compound, symmetry, system, method, magnetization M [μB/atom]
rhombohedral BaIrF6 (barium hexafluoroiridate(IV)), R-3m, -0.75% biaxial strain parallel to (11-20), AM05+SOC, 0.05